Simulation summary

formula; symmetry; system; theory; remark; result; expt.
CaLaAuZn; F-43m; -; DFT-r2SCAN; -; computed bandgap energy 0.00 eV; -
4H-carborundum; P63mc; -; HISS; -; "computed largest spacing between adjacent energy levels near the Fermi level 3.696 eV; computed highest occupied to lowest unoccupied eigenvalue gap 3.696 eV"; band gap 3.2 eV (4H, 298 K)
TaPt; P4/nmm; point defect Co_Pt, site fraction 1/16; DFT-PBEsol; -; DOS within ~0.4 eV of EF 0.524 states/eV per atom; -
RuIr4; R-3m; (10-11)-oriented surface, 9.3 Å thick film; DFT (LDA); -; computed bandgap energy 0.00 eV; -
RhPt4Al5; P4/m; -; DFT-HSE06; -; DOS within ~0.2 eV of EF 0.251 states/eV per atom; -
YSeF; Pnma; neutral Se vacancy, 24-atom cell, from the pure elements; DFT-HSE06; doubtful: it includes the strain energy of another functional's geometry; formation energy E_f 4.72 eV; -
stannite copper cadmium tin selenide; -; point defect Ta_Sn, site fraction 1/4; DFT-HSE06; doubtful; "total spin magnetic moment of the cell 0.000 μB; largest atomic spin magnetic moment 0.000 μB"; -
face-centered cubic iridium; -; point defect Zr_Ir, site fraction 1/27; DFT-HSE06; -; DOS within ~0.4 eV of EF 0.655 states/eV per atom; -
Ru2Ni; Cmcm; -; DFT-r2SCAN; -; DOS within ~0.4 eV of EF 1.057 states/eV per atom; -
ScZrIr2; P4/mmm; -; DFT-PBEsol; -; atomic volume 16.8 A^3/atom; -
TiMo2Al8; Cm; point defect Ta_Ti, site fraction 1/5; DFT-HSE06; -; energy of substitution 0.09 eV; -
LaBi3; I4/mmm; (100)-oriented surface, 9.4 Å thick film; DFT-r2SCAN; -; "mean nearest-neighbour distance 3.258 Å; slab thickness between the outermost nuclei 7.707 Å; shortest interatomic distance 3.161 Å"; -